Computed values

Within transition-state theory with Eckart tunneling on PW6B95-D3(BJ)//ωB97X-D3(BJ), the oxidative addition reaction Ir(acac)(CO)$_{2}$ + H$_{2}$ → IrH$_{2}$(acac)(CO)$_{2}$ in the gas phase (acac: acetylacetonate) (remark: the same calculation in ωB97M-V missed its lab check on rates; may be far slower at low pressure) is found to have a log10 of the bimolecular rate constant in cm³/(molecule·s) at 100 °C (high-pressure limit) of -27.2, a log10 of the bimolecular rate constant in cm³/(molecule·s) at 200 °C (high-pressure limit) of -23.9, a log10 of the bimolecular rate constant in cm³/(molecule·s) at 300 °C (high-pressure limit) of -21.7 and a log10 of the bimolecular rate constant in cm³/(molecule·s) at 400 °C (high-pressure limit) of -20.1.
Within DFT (r2SCAN), substitutional Be solute on the Ru site at a coherent (10$\bar{1}$2) twin boundary in ruthenium (P6$_{3}$/mmc) (remark: not checked against measurements; the reference site may not be converged) is found to have a segregation energy E$_{seg}$ at the fault-plane site with the smaller atomic volume, negative if segregation is favourable of -1.011 eV.
Zn interstitial migration in sinoite (disilicon dinitride oxide) (path: the lowest for long-range travel along one line, charge 0) was studied in DFT (r2SCAN) (remark: not checked against measurements), where its migration barrier at a hydrostatic volumetric strain of -1.5% equals 0.487 eV, its migration barrier at a hydrostatic volumetric strain of +1.5% equals 0.453 eV, its activation energy for migration under -2% biaxial strain in the (001) plane equals 0.626 eV, its activation energy for migration under +2% biaxial strain in the (001) plane equals 0.380 eV, its hopping barrier at ε = -1% under uniaxial stress σ ∥ [100] equals 0.475 eV and its hopping barrier at ε = +1% under uniaxial stress σ ∥ [100] equals 0.466 eV.
The reaction SiH4(g) → SiH3* + H* (dissociative adsorption) at the two atoms of the upper terrace's last dimer (bare Si and bare Si) on clean 2×1-reconstructed Si(001) surface containing rebonded SB steps (in-plane supercell area 4.73 nm²) was studied in HSE06-D3(BJ)//r2SCAN+rVV10 (remark: r2SCAN+rVV10 missed its lab check on barriers; the steps were kept buckled, though a level form with spins is lower in some methods), where its forward reaction barrier from the adsorbed state equals 0.37 eV, its relative energy of the transition state (zero = separated reactants) equals -0.19 eV, its activation energy for the back reaction equals 2.05 eV and its maximum uphill energy along the reaction pathway, from any state to any later one equals 0.37 eV.
Within hybrid DFT (HSE06), an Al–O defect pair (Al$_{\mathrm{Zn}}$–O$_{\mathrm{i}}$) in IGZO (P2/m) (ordered cation distribution, stable (not metastable) configuration for each charge state) (remark: not checked against measurements) is found to have a change in defect formation energy at -1.5% volumetric strain under hydrostatic deformation, charge state +1, Fermi level at the VBM of 158 meV, a change in defect formation energy at +1.5% volumetric strain under hydrostatic deformation, charge state +1, Fermi level at the VBM of -154 meV, a formation enthalpy change of the defect in charge state +1 with -2% equibiaxial strain in the (001) plane, Fermi energy at the valence-band edge of -49 meV, a formation enthalpy change of the defect in charge state +1 with +2% equibiaxial strain in the (001) plane, Fermi energy at the valence-band edge of 60 meV, a ΔE^f (q = +1, E$_{F}$ = E$_{v}$, σ ∥ [100], ε = -1%) of -28 meV and a ΔE^f (q = +1, E$_{F}$ = E$_{v}$, σ ∥ [100], ε = +1%) of 29 meV.
B19 WIr (Pmma) was studied in r2SCAN + spin-orbit coupling + Boltzmann transport (remark: the same calculation in r2SCAN missed its lab check), where its electrical resistivity due to phonon scattering at 673 K, current along a equals 36.3 μΩ-cm, its electrical resistivity due to phonon scattering at 673 K, current along b equals 30.1 μΩ-cm, its phonon-limited electrical resistivity along c at 673 K equals 32.6 μΩ-cm and its average electrical resistivity over crystal directions at 673 K, phonon scattering only equals 32.8 μΩ-cm.
Within r2SCAN+rVV10, yttrium-doped Ga$_{0.75}$Sc$_{0.25}$N, hexagonal BN-like polymorph with planarity enforced, 2.08% cation-site doping (fully relaxed Ga$_{35}$Sc$_{12}$YN$_{48}$ supercell, one special quasi-random structure) is found to have a Bader charge of Ga (average) of 1.68 e, a Bader charge of Sc (average) of 1.90 e, a Bader charge of Y (average) of 1.97 e and a Bader charge of N (average) of -1.74 e.
Within ωB97M-V//ωB97X-D3(BJ), the gas-phase fragmentation of the rearranged MoH$_{2}$F$_{2}$⁺ cation to F⁺ and neutral MoH$_{2}$F (remark: not checked against measurements) is found to have a dissociation energy (T = 0 K) of 13.92 eV.